DFT (PBEsol) run on V3HfCN3 (I4mm) finished: frequency of the lowest Γ-point optical mode (negative values denote imaginary frequencies) = 155.6 cm^-1
rSCAN run on cubic Sr2Si (Fm-3m), -1.6% biaxial strain in the (001) plane finished: theoretical minimum vertical band gap = 0.349 eV